| formula | symmetry | method | magnetic moment [μB/atom] |
|---|---|---|---|
| MgO (magnesium oxide) | - | r2SCAN+U | 0.0 |
| AlSiS | Cmcm | r2SCAN | 0.0 |
| Y5Ge6 | Cmmm | r2SCAN+rVV10 | 0.0 |
| TcIr | P-6m2 | r2SCAN | 0.0 |
| O9 Ru2 Sr4 | P321 | r2SCAN | 0.0 |
| Li5Ni2Fe5O12 | C2 | r2SCAN+U | 0.0 |
| Ni3Si (trinickel silicide) | P63/mmc | r2SCAN | 0.0 |
| Hf1 S1 Se2 | P21/m | r2SCAN+rVV10 | 0.0 |